Simulation summary

When SPF3 (space group No. 62) is calculated with rev-vdW-DF2, the electron effective mass m* is 1.10 m_0.
When Rb4BeAsP (space group R3m) (on the lattice of Cs4BeAsP) is calculated with DFT-PBEsol, the electron effective mass m* is 0.26 m_0.
We ran DFT-r2SCAN on UO2F2 (space group No. 166) (remark: doubtful) and found that its electron effective mass m* is 8.32 m_0.
We ran DFT (LDA) on GaCuMgTe3 (space group No. 8) (remark: doubtful) and found that its electron effective mass m* is 0.08 m_0.
When BiNb2TaO10 (space group No. 8) (P = 8 GPa) is calculated with DFT-PBEsol (remark: doubtful), the electron effective mass m* is 1.66 m_0.
We ran DFT-r2SCAN on Sn2CaTe3 (space group No. 164) (biaxial ε_∥ = +1%, (0001) plane) and found that its electron effective mass m* is 0.19 m_0.
When γ-TeO2 (applied [010]–[100] shear of +4.5%) is calculated with TM, the electron effective mass m* is 0.72 m_0.
When BaCaAl2O5 (space group Cm) is calculated with DFT-r2SCAN, the electron effective mass m* is 0.52 m_0.